First-principles data

- ZrHgY2O6 (space group P21/c): GGA-PBEsol electron band mass 1.09 m₀